DFT results

wurtzite GaN with Ca on 25% of the cation sites and Ta on 12.5% of the cation sites, stress-free, one quasi-random Ga30Ca12Ta6N48 cell by r2SCAN+rVV10 -> density 5.691 g/cm³, effective polar phonon frequency (perpendicular to c) 452 cm-1, effective polar phonon frequency (along c) 390 cm-1